DFT results

We ran r2SCAN on a Ga atom (bonded to 5 O at 1.77 to 2.15 Å) in amorphous Ga-Zn oxide (Ga:Zn = 5:1) (defect-free, quenched sample 1) (remark: such values missed their lab check; a learned potential made the glass) and found that its ⁷¹Ga quadrupolar coupling constant C_Q is 20.3 MHz and its quadrupolar asymmetry is 0.78.
We ran transition-state theory on HSE06-D3(BJ)//r²SCAN+rVV10 on the reaction OH* + HexSH → C6H13S* + H2O (HexSH = hexanethiol) on amorphous SiO2 surface bearing 4.1 OH groups per nm² (1.45 nm² supercell, gas pressure 10 Pa) (remark: r2SCAN+rVV10 missed its lab check on sticking probabilities; one patch of a glass that a learned potential made; the slab has a lower form) and found that its E_a(from adsorbed state, 250 °C) in the Arrhenius rate law is 1.58 eV, its log10 k_fwd (k_fwd in s⁻¹, adsorbed reactant) at 250 °C is -2.9, its log10 k_r (reverse reaction, k_r in s⁻¹) at 250 °C is 5.2 and its decadic logarithm of the reaction probability per incident molecule at 250 °C is -10.7.
We ran LDA on r²SCAN+rVV10 geometries on two paired substitutional Sc on Al sites at the 180° domain boundary on the (11-20) plane in wurtzite AlN (armchair-type inversion boundary, defect complex of charge 0 at fractional coordinates (0.333, 0.667, 0) and (-0.667, -0.333, 0) of the nonpolar parent phase, one per 107 Å² of wall) (remark: not checked against measurements) and found that its E_bind (defect–wall, positive when attractive) is 0.056 eV and its absolute energy difference between the two domains is 0.000 eV.
When gaseous TiCpF3⁻ (doublet, anion of: (cyclopentadienyl)trifluorotitanium) is calculated with ωB97X-D3(BJ), the ZPE is 2.436 eV.
We ran DD-PBE0 on HSE06 geometries on a B dopant on a Ge site in quartz-type GeO2 (charge 0, spin 1/2, about C1 symmetry, nucleus: Ge with 4 O at 1.74 Å, 4.43 Å from the atom with the most spin) and found that its e²qQ/h of ⁷³Ge is 9.31 MHz and its Voronoi spin population of the atom is 0.000 electrons.
When CrB-type YSi (space group Cmcm, orthorhombic) (at the r2SCAN equilibrium geometry, lattice constants ordered c < a < b) is calculated with r²SCAN + Boltzmann transport with a constant mean free path (remark: this method missed its lab check; so anisotropic that a polycrystal's value can lie far from the mean), the single-band carrier concentration at 295 K from the absolute value of the mean R_H is 5.11 ×10²² cm⁻³ and the carrier Hall mobility normalised to a mean free path of 1 nm at 295 K is 0.687 cm²/(V s).
When the surface reaction CH3CH(CH3)NC(CH3)NC(CH2)CH3* + O* ⟶ CH3CH(CH3)NC(CH3)NC(CH2)CH2* + OH* on the Cu(111) slab is calculated with harmonic transition-state theory on optB88-vdW//rev-vdW-DF2 (remark: the same calculation in rev-vdW-DF2 missed its lab check on barriers), the log10(k_f/s⁻¹) at 200 °C, per site at unit coverages is 9.1, the log10(k_f/s⁻¹) at 300 °C, per site at unit coverages is 9.7, the log10(k_f/s⁻¹) at 400 °C, per site at unit coverages is 10.0 and the common logarithm of the rate constant of the back reaction in s⁻¹ per site, at 300 °C and unit coverages is 7.9.
When an In atom (bonded to 5 O; to 6 O without the defect; 2.45 Å from the defect) at an O vacancy holding one H (charge +1; as H on metal; the missing O was bonded to 1 In, 1 Ga and 2 Zn; nearest metals Ga at 1.9 Å, Zn at 2.3 Å, Zn at 2.4 Å, In at 2.5 Å and Zn at 3.2 Å) in InGaZnO4 (amorphous) is calculated with r2SCAN (remark: not checked against measurements; a learned potential made the glass; without the cell's charged background, about 0.2 eV higher per unit of positive charge; with the core hole its sign may differ), the initial-state In 1s core-level shift (CLS) from the mean In binding energy in the defect-free film is 0.13 eV and the initial-state In 1s core-level binding energy shift relative to the same atom in the defect-free structure is 0.19 eV.